Calculated properties

amorphous SiO$_2$ film surface with an areal OH density of 4.1/nm², reaction Ru(tmm)(CO)3 → Ru(tmm)(CO)2* + CO (Ru(tmm)(CO)3 = tricarbonyl(trimethylenemethane)ruthenium) at a full inhibitor layer of 2,2,6,6-tetramethyl-3,5-heptanedione (enol) (bound by Hthd + OH* → C11H19O2* + H2O; 1.4 per nm²), less one molecule per cell,, 1.45 nm² slab cell, gas phase at 10 Pa
functional: transition-state theory on optB88-vdW//r2SCAN+rVV10
remark: not checked against measurements; from a constrained structure, not a true saddle; one patch of a glass that a learned potential made; the constraint may raise the top; the slab has a lower form; with estimated vibrations
log10 of the rate constant of the reaction from the adsorbed state in s⁻¹ (250 °C): -9.8

gaseous Hf(NMe2)2(NEtMe), name: bis(dimethylamido)(ethylmethylamido)hafnium
functional: binary-encounter-Bethe (BEB) theory on Hartree-Fock orbitals with an ωB97M-V threshold
remark: not checked against measurements; Hartree-Fock's electronic state may differ from DFT's
total electron-impact ionization cross section at 8 eV: 1.01 Å²
total electron-impact ionization cross section at 10 eV: 1.90 Å²
total electron-impact ionization cross section at 12 eV: 3.19 Å²
total electron-impact ionization cross section at 15 eV: 5.76 Å²
total electron-impact ionization cross section at 20 eV: 11.9 Å²
total electron-impact ionization cross section at 30 eV: 21.2 Å²